Simulation summary

Calculations on a (010)-oriented surface of Li3AlGa2O6 (Cm) (9.2 Å film) with r2SCAN+D3(BJ) yield a γ_surf of 1.1 J/m^2.
With r2SCAN, we obtain for a (110)-oriented surface of WPd2Ag (P4/mmm) (3.9 Å film) a γ_surf of 1.9 J/m^2.
Calculations on a (110)-oriented surface of LaRhGe (I4_1md) (4.6 Å film) with HISS+SOC (remark: doubtful: it includes the strain energy of another functional's geometry) yield a γ_surf of 1.1 J/m^2.
With MACE-MPA-0 (machine-learned potential), we obtain for the (100) surface of Pt2Ni5 (C2/m) (11.9 Å film) a γ_surf of 2.4 J/m^2.
Calculations on a (110)-oriented surface of Ga2Al3O8 (C2/m) (14.5 Å film) with PBEsol yield a γ_surf of 1.8 J/m^2.
Calculations on a (111)-oriented surface of Y6Al2C (Fm-3m) (5.5 Å film) with PET-OMat-S (machine-learned potential) yield a γ_surf of 0.8 J/m^2.
Calculations on the (100) surface of Ca2Sc2Sb2P (I4/mmm) (12.1 Å film) with PBEsol yield a γ_surf of 0.7 J/m^2.
Calculations on the (10-11) surface of BaSi2 (P6/mmm) (8.7 Å film) with MACE-MPA-0 (machine-learned potential) yield a γ_surf of 0.4 J/m^2.
With HSE06, we obtain for a (311)-oriented surface of ordered Ba0.5Sr0.5 (Fd-3m) (11.5 Å film) (remark: doubtful: it includes the strain energy of another functional's geometry) a γ_surf of 0.4 J/m^2.
Calculations on a (100)-oriented surface of LuPb2 (I4/mmm) (9.6 Å film) with HSE06 (remark: doubtful: it includes the strain energy of another functional's geometry) yield a γ_surf of 0.8 J/m^2.
Calculations on a (001)-oriented surface of TaRu2 (I4_1/amd) (12.0 Å film) with PBEsol yield a γ_surf of 3.0 J/m^2.
Calculations on a (111)-oriented surface of Sc2CrH6 (Fm-3m) (7.5 Å film) with HISS (remark: doubtful: it includes the strain energy of another functional's geometry) yield a γ_surf of 1.1 J/m^2.